With HSE06, we obtain for Sc5FeS6 (P-31m) (remark: not the ground state) a cell volume per atom of 17.5 Å^3/atom.
With HSE06, we obtain for TlIrTe2 (P-3m1) (lattice parameters set to KIrTe2 values) a calculated band gap of 0.00 eV.